| compound | space group | system | functional | result |
|---|---|---|---|---|
| Sr2CdO3 | C2/m | - | MACE-MPA-0 (machine-learned potential) | shear modulus (Hill average) 45.00 GPa; Young's modulus (Hill average) 116.2 GPa; highest zone-centre vibration of the computed cell 419.1 cm⁻¹; energy relative to the Immm order 3.507 meV/atom; Poisson's ratio (Hill average) 0.291; longitudinal speed of sound in a polycrystal 5.149 km/s |
| Ru2BaGe2 | Fddd | - | r2SCAN | density of states within about 0.2 eV of the Fermi level 0.269 states/eV per atom |
| Rh4Y3CeP4 | C2 | under biaxial strain of +2% in the (001) plane, other dimensions fixed | PBEsol | energy relative to the unstrained cell 14.85 meV/atom; mean in-plane stress, positive in tension 6.210 GPa |
| Cd2Pb3S3Te2 | R3m | uniaxial strain ε = -1.5% along [1-100] | r2SCAN | volume 26.9 Å³/atom |